Calculated properties

F-43m indium arsenide (100)/I-42d cadmium tin arsenide (100) junction, coincidence cell 3; r2SCAN+rVV10; interfacial dipole shift 0.24 eV
tin disulfide/bismuth telluroiodide van der Waals heterostructure; r2SCAN+rVV10; potential step due to the interface dipole 0.037 eV
P-62m tantalum nitride (11-20)/Fm-3m tin telluride (100) junction; r2SCAN+rVV10; interface dipole potential step ΔV 0.62 eV
P6_3/mcm Ta5N6(0001)/P2_1/c lanthanum disilicate (001) junction; r2SCAN+rVV10; interface dipole potential step ΔV -1.75 eV
P-3m1 tantalum hemicarbide (01-11)/I-42d silica(100) junction; r2SCAN+rVV10; interface dipole potential step ΔV -0.38 eV
C2/m NbTe2(10-1) on P-43m Cu3VS4(100); r2SCAN+rVV10; interface dipole potential step ΔV -0.80 eV
magnesium thioaluminate/hafnium nitride bromide van der Waals heterostructure; r2SCAN+rVV10; potential step due to the interface dipole 0.01 eV
I41md NbP(001) on P42/mnm ZnF2(100); r2SCAN+rVV10; interface dipole potential step ΔV -1.63 eV
titanium nitride bromide/Bi2Te2Se van der Waals heterostructure; r2SCAN+rVV10 (remark: unreliable, as it has next to no gap); potential step due to the interface dipole -0.011 eV
I41md NbAs(001) on P213 RuGe(100); r2SCAN+rVV10; interface dipole potential step ΔV -0.24 eV
Cmcm yttrium monosilicide (001)/I-43d Sc4C3(110) junction; r2SCAN+rVV10; interface dipole potential step ΔV 0.02 eV
Cmcm titanium disilicide (010)/Pnma Sr3SiO(010) junction; r2SCAN+rVV10; interface dipole potential step ΔV 2.39 eV